Calculated properties

crystal & space group & theory & mass density [g/cm3] & formation energy ΔE$_{cp}$ relative to the most competing phases [meV per atom] & cohesive energy [eV/atom] & measured \\
\hline
witherite (BaCO$_{3}$) & Pnma & DFT (r2SCAN) & 4.29 & -391 & 6.09 & density = 4.2865 g/cm³ (witherite) \\